## the gas-phase dissociative electron attachment e⁻ + GaF3(py) → GaF2(py) + F⁻, py: pyridine
PBE0-D3(BJ)//ωB97X-D3(BJ) results
remark: not checked against measurements
thermochemical threshold at 0 K: 2.27 eV

## the gas-phase dissociative ionization e⁻ + MnF3 → MnF2 + F⁺ + 2 e⁻
PBE0-D3(BJ)//ωB97X-D3(BJ) results
remark: not checked against measurements
thermochemical threshold at 0 K: 20.53 eV

## the gas-phase dissociative ionization e⁻ + dmp → (CH3)2NCH2CH2 + CH2⁺ + 2 e⁻, parent molecule: 3-dimethylaminopropyl radical
r2SCAN-D4//ωB97X-D3(BJ) results
remark: not checked against measurements
thermochemical threshold at 0 K: 14.55 eV

## gas-phase dissociative ionization e⁻ + Zr(OiPr)3 → Zr(OiPr)2⁺ + OiPr + 2 e⁻
PBE0-D3(BJ)//ωB97X-D3(BJ) results
remark: not checked against measurements
thermochemical threshold at 0 K: 10.59 eV

## SiF⁻ + CF₃ channel of dissociative attachment to Si(CF₃)F in the gas phase
r2SCAN-D4//ωB97X-D3(BJ) results
remark: not checked against measurements
thermochemical threshold at 0 K: 1.74 eV

## the gas-phase dissociative electron attachment e⁻ + FeS2 → FeS + S⁻
r2SCAN-D4//ωB97X-D3(BJ) results
remark: not checked against measurements; a ground state's spin is unsure
thermochemical threshold at 0 K: 0.86 eV

## gas-phase ion-pair formation e⁻ + SeH(tBu) → SeH⁻ + tBu⁺ + e⁻
PBE0-D3(BJ)//ωB97X-D3(BJ) results
remark: not checked against measurements
thermochemical threshold at 0 K: 7.08 eV

## gas-phase dissociative ionization e⁻ + TeHMe → TeMe⁺ + H + 2 e⁻
B2GP-PLYP-D3(BJ)//ωB97X-D3(BJ) results
remark: not checked against measurements
thermochemical threshold at 0 K: 10.89 eV

## dissociative ionization of gaseous SiFClI into SiFI + Cl⁺ + 2 e⁻ by electron impact
CCSD(T)//ωB97X-D3(BJ) results
remark: not checked against measurements
thermochemical threshold at 0 K: 15.69 eV

## gas-phase dissociative electron attachment e⁻ + OsMe3 → OsMe2 + CH3⁻
PBE0-D3(BJ)//ωB97X-D3(BJ) results
remark: not checked against measurements
thermochemical threshold at 0 K: 2.76 eV

## gas-phase dissociative electron attachment e⁻ + P(iPr)Cl2 → P(iPr)Cl⁻ + Cl
ωB97M-V//ωB97X-D3(BJ) results
remark: not checked against measurements
thermochemical threshold at 0 K: 2.27 eV

## gas-phase dissociative ionization e⁻ + isoprene → CH3C(CH2)CHCH⁺ (rearranged) + H + 2 e⁻, parent molecule: 2-methyl-1,3-butadiene
PBE0-D3(BJ)//ωB97X-D3(BJ) results
thermochemical threshold at 0 K: 11.43 eV

## AlCl₂⁻ + CF₃ channel of dissociative attachment to Al(CF₃)Cl₂ in the gas phase
PBE0-D3(BJ)//ωB97X-D3(BJ) results
remark: not checked against measurements
thermochemical threshold at 0 K: 0.81 eV

## dissociative ionization of gaseous MoO(NH₂) into Mo(NH₂) + O⁺ + 2 e⁻ by electron impact
B2GP-PLYP-D3(BJ)//ωB97X-D3(BJ) results
remark: not checked against measurements; a structure keeps a stray imaginary mode
thermochemical threshold at 0 K: 20.40 eV

## the gas-phase dissociative electron attachment e⁻ + InMe(SiMe3) → InMe⁻ + SiMe3
ωB97M-V//ωB97X-D3(BJ) results
remark: not checked against measurements
thermochemical threshold at 0 K: 1.03 eV

## NCO⁻ formation from gaseous SiH(NCO) by electron-induced ion-pair dissociation, leaving SiH⁺
B2GP-PLYP-D3(BJ)//ωB97X-D3(BJ) results
remark: not checked against measurements
thermochemical threshold at 0 K: 9.06 eV

## the gas-phase dissociative electron attachment e⁻ + SnH2Me → SnHMe + H⁻
ωB97M-V//ωB97X-D3(BJ) results
remark: not checked against measurements
thermochemical threshold at 0 K: 1.24 eV

## O atom elimination from TaOF₂ upon gas-phase electron capture to leave the TaF₂⁻ anion
ωB97M-V//ωB97X-D3(BJ) results
remark: not checked against measurements; a ground state's spin is unsure
thermochemical threshold at 0 K: 6.42 eV

## gas-phase EI fragmentation FeH(CO) + e⁻ → [Fe(CO)]⁺ + H + 2e⁻
r2SCAN-D4//ωB97X-D3(BJ) results
remark: not checked against measurements
thermochemical threshold at 0 K: 10.17 eV

## gas-phase EI fragmentation SiFBrI + e⁻ → [SiFBr]⁺ + I + 2e⁻
CCSD(T)//ωB97X-D3(BJ) results
remark: not checked against measurements
thermochemical threshold at 0 K: 11.10 eV

## the gas-phase dissociative ionization e⁻ + BMe(AsH3) → B(AsH3) + CH3⁺ + 2 e⁻
CCSD(T)//ωB97X-D3(BJ) results
remark: not checked against measurements; a ground state's spin is unsure
thermochemical threshold at 0 K: 13.51 eV

## dissociative ionization of gaseous CoOBr₂ into CoOBr + Br⁺ + 2 e⁻ by electron impact
B2GP-PLYP-D3(BJ)//ωB97X-D3(BJ) results
remark: not checked against measurements; the double hybrid and the other functionals disagree
thermochemical threshold at 0 K: 12.02 eV

## H⁻ formation from gaseous (CF₃)₂CHOH by electron-induced ion-pair dissociation, leaving a rearranged CF₃CH(O)CF₃⁺ fragment, parent molecule: hexafluoroisopropanol
CCSD(T)//ωB97X-D3(BJ) results
remark: not checked against measurements
thermochemical threshold at 0 K: 12.12 eV

## gas-phase dissociative ionization e⁻ + Al(SiMe3)Cl2 → AlCl2 + SiMe3⁺ + 2 e⁻
PBE0-D3(BJ)//ωB97X-D3(BJ) results
remark: not checked against measurements
thermochemical threshold at 0 K: 9.23 eV